HSE06 on r2SCAN geometries gives a Ga atom (bonded to 4 O; 3.60 Å from the defect) at interstitial H (charge -1; as a hydroxyl; nearest metals In at 2.4 Å, Ga at 2.5 Å, Ga at 2.7 Å, In at 2.8 Å and In at 2.8 Å) in amorphous InGaZnO_x (In/Ga/Zn molar ratio 1/4/1) (remark: such values missed their lab check; a learned potential made the glass; metals trap two of the electrons, and in HSE06 such forms are almost never as stable as charge +1; includes a lasting rearrangement of the glass) a ⁷¹Ga quadrupolar coupling constant C_Q of 16.6 MHz. r²SCAN predicts that a Ga atom (bonded to 4 O; 2.77 Å from the defect) at interstitial H (charge +1; as a hydroxyl; nearest metals Ga at 2.3 Å, In at 2.4 Å, Ga at 2.5 Å, In at 2.7 Å and Ga at 2.8 Å) in amorphous In-Ga-O with In:Ga = 1:5 (remark: such values missed their lab check; a learned potential made the glass) has a ⁷¹Ga quadrupolar coupling constant C_Q of 21.6 MHz and a η_Q of 0.58. LAK on r2SCAN geometries gives a Ga atom (bonded to 4 O; 2.87 Å from the defect) at interstitial H (charge +1; as a hydroxyl; nearest metals Ga at 2.4 Å, Ga at 2.4 Å, Ga at 2.5 Å, Ga at 2.9 Å and Zn at 3.1 Å) in amorphous Ga-Zn-O with Ga:Zn = 5:1 (remark: such values missed their lab check; a learned potential made the glass) a ⁷¹Ga quadrupolar coupling constant C_Q of 10.0 MHz. LAK on r2SCAN geometries gives a Ga atom (bonded to 5 O; 3.91 Å from the defect) at interstitial H (charge -1; as H on metal; nearest metals In at 1.8 Å, Ga at 1.9 Å, In at 2.5 Å, Zn at 2.6 Å and In at 3.2 Å) in amorphous InGaZnO_x (In/Ga/Zn molar ratio 2/3/1) (remark: such values missed their lab check; a learned potential made the glass; usually not the lowest form at this charge) a ⁷¹Ga quadrupolar coupling constant C_Q of -14.9 MHz. LAK on r2SCAN geometries predicts that a Ga atom (neighbours O at 1.82, 1.89, 2.00 and 2.20 Å; H at 1.64 Å; nearest metal In at 3.00 Å; 1.64 Å from the defect) at an O vacancy with one H 2.0 Å away (charge -1; as H on metal; the missing O was bonded to 3 In; the metals nearest to the vacant site are In at 1.7 Å, In at 1.7 Å, In at 2.2 Å, Ga at 3.6 Å and Ga at 3.6 Å) in amorphous In-Ga-Zn oxide (In:Ga:Zn = 3:1:2) (remark: such values missed their lab check; a learned potential made the glass; metals trap two of the electrons, and in HSE06 such forms are almost never as stable as charge +1) has a ⁷¹Ga quadrupolar coupling constant C_Q of 27.2 MHz and a η_Q of 0.52. r²SCAN predicts that a Ga atom (with a share of the trapped electrons; neighbours O at 1.85, 1.89 and 1.92 Å; nearest metal Zn at 2.47 Å; 4.17 Å from the defect) at interstitial H (charge -1; as a hydroxyl; nearest metals Zn at 2.4 Å, Ga at 2.4 Å, Zn at 2.5 Å, Zn at 2.7 Å and Zn at 2.7 Å) in amorphous Ga-Zn oxide (Ga:Zn = 1:5) (remark: such values missed their lab check; a learned potential made the glass; metals trap two of the electrons, and in HSE06 such forms are almost never as stable as charge +1; includes a lasting rearrangement of the glass) has a ⁷¹Ga quadrupolar coupling constant C_Q of -18.1 MHz and a η_Q of 0.60. LAK on r2SCAN geometries gives a Ga atom (bonded to 4 O; 3.15 Å from the defect) at interstitial H (charge -1; as H on metal; nearest metals Zn at 1.7 Å, Zn at 1.8 Å, Ga at 3.1 Å, Zn at 3.1 Å and Ga at 3.2 Å) in amorphous InGaZnO_x (In/Ga/Zn molar ratio 3/2/1) (remark: such values missed their lab check; a learned potential made the glass; usually not the lowest form at this charge) a ⁷¹Ga quadrupolar coupling constant C_Q of 10.5 MHz. HSE06 on r2SCAN geometries predicts that a Ga atom (bonded to 5 O at 1.83 to 2.05 Å) in amorphous InGaZnO_x (In/Ga/Zn molar ratio 1/2/1) (no defects, quench #5) (remark: such values missed their lab check; a learned potential made the glass) has a ⁷¹Ga quadrupolar coupling constant C_Q of -21.6 MHz.